Simulation summary

Rh2AsBi in P2_1/c, monoclinic, (010) face, t_film = 9.8 Å | MVS | WF: 4.65 eV
δ-Al3Ni2, (11-20) face, t_film = 4.0 Å | r²SCAN | WF: 4.64 eV
Ru5AuGa6 in Immm, orthorhombic, (001) face, t_film = 19.1 Å | r²SCAN | WF: 4.80 eV
Ac4CoCl5 in Immm, orthorhombic, (100) face, t_film = 8.0 Å | GGA-PBEsol | WF: 2.82 eV